CsRbTe2 [Pmc21] by DFT-HSE06 → calculated smallest direct gap 1.840 eV
scandium aluminum nitride (ScAlN2) [R3m], under 4 GPa by DFT-HSE06 → calculated smallest direct gap 4.405 eV
cadmium silicon phosphide [Pna2_1] by sX-LDA → calculated smallest direct gap 2.079 eV; vs expt.: CdSiP2 (I-42d): smallest direct gap 2.65 eV (298 K)
TiSi4C5 [I-4] by DFT-HSE06 → calculated smallest direct gap 2.753 eV
Rb2ZnGeSe4 [I-42m] by optB86b-vdW → calculated smallest direct gap 1.805 eV
Al5As2Sb3 [Imm2] by GW (G0W0@r2SCAN) → calculated smallest direct gap 1.595 eV
Sr2PbO4-type cadmium orthostannate, +2.25% [001] uniaxial strain, lateral dimensions fixed by DFT-PBEsol → calculated smallest direct gap 0.454 eV
K2TlBiI4Br2 [P1] by optB88-vdW → calculated smallest direct gap 2.127 eV